Calculated properties

crystal, space group, case, method, remark, result
CoMnO4, "C2/m, monoclinic", "2D sheet, 2-layer", r2SCAN+D3(BJ), -, cleavage energy Ecl 0.32 J m⁻²
AgNi6S8, "R-3, rhombohedral", "neutral S vacancy (next to 4 Ni), 30-atom host supercell", DFT-HSE06, -, electronic density of states near the Fermi level (within about 0.4 eV) 0.310 states/eV per atom
HgP2, Cm, -, DFT (LDA), -, computed largest energy gap near the Fermi level 0.409 eV; computed electronic gap between occupied and empty levels 0.409 eV
Ce5Fe2B6, R-3m, "neutral Ce vacancy (14-fold site), 52-atom cell", r2SCAN+rVV10, doubtful: this method may have relaxed the cell to another structure than the given one, electronic density of states near the Fermi level (within about 0.4 eV) 1.054 states/eV per atom
NiPtAg4Cu10, Pm, -, OFR2, doubtful: it includes the strain energy of another functional's geometry, formation energy from the elements 0.08 eV/atom
Fe3Al2Si3, P-1, "Ga substituting for Al (15-fold site), 1 in 8", r2SCAN+rVV10, -, substitution energy E_sub 0.48 eV
Co2TaTi, "P4/mmm, tetragonal", "(1 1 0) facet, thickness t = 4.0 Å", DFT-HSE06, -, electronic density of states near the Fermi level (within about 0.2 eV) 0.752 states/eV per atom
In2ZnGeN4, "I-42m, tetragonal", "(1 0 0) facet, thickness t = 7.1 Å", r2SCAN+D3(BJ)-ATM, doubtful: it includes the strain energy of another functional's geometry, surface energy γ 2.74 J m⁻²
2H delafossite AlAgO2, -, "Au replacing Al, 1-in-8 replacement", DFT (LDA), -, substitution energy E_sub 10.01 eV
In2TeSe, P63mc, "sheet, 1 layer", r2SCAN+D3(BJ), -, average electron effective mass 0.19 mₑ
CuPd8, "I4/mmm, tetragonal", "(1 1 0) facet, thickness t = 5.8 Å", r2SCAN+SOC, -, electronic density of states near the Fermi level (within about 0.2 eV) 1.536 states/eV per atom
CuNi4Pt5, "P4/mmm, tetragonal", "(1 1 0) facet, thickness t = 5.7 Å", DFT-PBEsol, -, workfunction 5.42 eV
Au2CaSi2, "I4/mmm, tetragonal", "(1 0 0) facet, thickness t = 10.8 Å", DFT-HSE06, doubtful: it includes the strain energy of another functional's geometry, surface energy γ 0.99 J m⁻²
C, P6/mmm, "N substituting for C, 1 in 36", SCC-DFTB+LJ (tight binding), doubtful, cell spin magnetic moment 0.000 μ_B; largest atomic spin magnetic moment 0.000 μ_B
La2AsSb, "P4/mmm, tetragonal", "(1 1 0) facet, thickness t = 9.4 Å", DFT-HSE06, -, computed band gap Eg 0.00 eV
Zn2Rh2Sr, "I4/mmm, tetragonal", "neutral antisite Zn on the Rh sublattice (6-fold site), 30-atom host supercell", DFT-r2SCAN, -, mean outward relaxation of the nearest neighbours around the defect 0.048 angstrom; maximum change in position of a host atom 0.259 angstrom
MoW4S6Te4, "Cm, monoclinic", "2D sheet, 1 ML", DFT (LDA), doubtful, conduction band minimum below the vacuum level 3.75 eV
ZnCu2CaBa2O6, "P4/mmm, tetragonal", -, DFT-r2SCAN, -, lattice parameter along the a axis 3.856 angstrom; lattice parameter c 12.48 angstrom; theoretical density 5.397 g cm⁻³; mean nearest-neighbor separation 2.061 angstrom; shortest nearest-neighbor distance 1.745 angstrom
RuGa2Al6, P31m, -, TPSS, -, electronic density of states near the Fermi level (within about 0.4 eV) 0.287 states/eV per atom
CaIr2SiGe, I4mm, "(100) surface, 8.2 Å film", DFT (LDA), -, electronic density of states near the Fermi level (within about 0.2 eV) 0.403 states/eV per atom
Ag3Y2Ba, "P4/mmm, tetragonal", "(1 1 0) facet, thickness t = 5.2 Å", DFT-r2SCAN, -, surface energy γ 0.80 J m⁻²
Ni2CuAl, I4/mmm, -, DFT-r2SCAN, -, electronic density of states near the Fermi level (within about 0.2 eV) 0.308 states/eV per atom; mean magnitude of the group velocity on the Fermi surface 7.053 10⁵ m/s
HgAg2GeO2Te2, "C2, monoclinic", -, DFT-PBEsol, -, formation energy from the elements -0.40 eV/atom
InRhZrMg, "F-43m, cubic", "(1 1 0) facet, thickness t = 9.3 Å", DFT-r2SCAN, -, computed band gap Eg 0.00 eV